Calculated properties

trigonal ordered Mg0.375Zn0.625O in P3m1, no. 156 | PET-OMat-S (machine-learned potential) | mean atomic volume 12.3 A^3/atom
tetragonal O9 Se1 W2 in P4/mmm, no. 123 | DFT (LDA) (remark: doubtful: it includes the strain energy of another functional's geometry) | formation energy -1.73 eV atom⁻¹
trigonal ordered Si0.125Ge0.875 in P3m1, no. 156 | DFT (PBE) (remark: doubtful: the gap is so narrow that the bands may be crossed or inverted) | calculated lowest direct bandgap 0.084 eV
trigonal C6 Pb1 Si5 in P3m1, no. 156 | GFN1-xTB (tight binding) (remark: without LO-TO splitting) | highest optical phonon frequency at Γ 882 cm⁻¹
monoclinic Pb3 Sn1 in C2/m, no. 12 | DFT (r2SCAN) (remark: doubtful) | average Fermi velocity 11.97 10⁵ m/s
trigonal Au3 In4 Sn2 in P-3m1, no. 164, P-3m1 order with 67% unlike pairs | DFT (PBEsol) | formation energy -0.22 eV atom⁻¹
Hg3S2Se in Imm2 | PET-OMat-S (machine-learned potential) (remark: without LO-TO splitting) | highest optical phonon frequency at Γ 251 cm⁻¹
monoclinic F11 Hf2 Na1 Ni1 in C2/m, no. 12 | PBE+U | a-axis length 9.113 Å | cell parameter along the b axis 6.746 Å | unit-cell edge length c 7.750 Å | lattice parameter β (conventional cell) 115.9 deg
calcite-type NaNO3 | PET-OMat-S (machine-learned potential) | frequency of the lowest Γ-point optical mode (negative values denote imaginary frequencies) 74.31 cm⁻¹
cinnabar-type HgTe, -1% biaxial strain in the (0001) plane | DFT (PBEsol) (remark: doubtful: the gap is so narrow that the bands may be inverted) | electron effective mass 0.27 m_0 [experiment: unstrained HgTe (phase not stated): electron mass 0.03 m_e (bulk, approximate value)]
Hf3 Nb1 Se8, 2D slab | PW91 | N(E) within ~0.2 eV of E_F 0.369 states/eV per atom
monoclinic ordered TiSi0.5Ge0.5 in P2/m, no. 10, -1.2% uniaxial strain along [100] | DFT (PBEsol) | N(E) within ~0.2 eV of E_F 0.559 states/eV per atom | average Fermi velocity 3.583 10⁵ m/s | total energy per atom referenced to zero strain 1.186 meV per atom | uniaxial stress σ (positive in tension) -1.920 GPa
monoclinic Hf1 Mo2 O8 Ti1 in P2/m, no. 10, +0.5% uniaxial strain along [001] | SevenNet-l3i5 (machine-learned potential) | total energy per atom referenced to zero strain 0.100 meV per atom | uniaxial stress σ (positive in tension) 0.524 GPa
cubic Ni4 Zn1 Zr1 in F-43m, no. 216, +0.8% uniaxial strain along [001] | PW91 | N(E) within ~0.2 eV of E_F 0.612 states/eV per atom
In2AlP2As in Imm2, -2% uniaxial strain along [010] | DFT (PBE) | directional harmonic mean hole mass ⟨1/m_h*⟩⁻¹ 0.196 m_0 | total energy per atom referenced to zero strain 3.009 meV per atom | uniaxial stress σ (positive in tension) -1.906 GPa
monoclinic Nb2 W3 in C2/m, no. 12 | PET-MAD-S 1.6 (machine-learned potential) | bulk modulus K 183 GPa
monoclinic Ag1 Cu2 Pt1 in P2/m, no. 10, +2% biaxial strain in the (001) plane | DFT (PBEsol) | longest Pt bond length in the first coordination shell 2.820 Å | lattice strain perpendicular to the (001) planes -1.639 %
rhombohedral Fe3 In1 O6 in R3, no. 146, -1.5% biaxial strain in the (0001) plane | DFT (PBEsol) (remark: doubtful) | total energy per atom referenced to zero strain 5.596 meV per atom
orthorhombic ordered Sn0.5Si0.5O2 in Cmmm, no. 65, -3% biaxial strain in the (001) plane | DFT (PBEsol) | total (electronic + ionic) dielectric constant 13.4
β-Mo2N | DFT (LDA) | N(E) within ~0.2 eV of E_F 0.675 states/eV per atom
orthorhombic Al4 Bi1 P2 Sb1 in Pmm2, no. 25, -2.4% uniaxial strain along [010] | DFT (LDA) (remark: doubtful: the gap is so narrow that the bands may be crossed or inverted) | calculated lowest direct bandgap 0.143 eV
Hf1 S1 Te1, 2D slab, +1% biaxial strain in its plane | MACE-MPA-0 (machine-learned potential) (remark: without LO-TO splitting) | highest optical phonon frequency at Γ 256 cm⁻¹
trigonal S1 Se1 Sn1 in P3m1, no. 156 | PBE+D3(BJ) | N(E) within ~0.4 eV of E_F 0.390 states/eV per atom
tetragonal Hg1 In1 K1 Na1 in P4/nmm, no. 129 | PW91 | N(E) within ~0.2 eV of E_F 0.585 states/eV per atom